Crystal & Symmetry & Theory & Result \\
\hline
alpha-FASI & Amm2 & r2SCAN & average Bader charge of Sn 0.97 e; average Bader charge of C 1.37 e; average Bader charge of N -1.31 e; average Bader charge of H 0.41 e; average Bader charge of I -0.59 e \\
black elemental phosphorus & - & r2SCAN+rVV10 & average Bader charge of P 0.00 e \\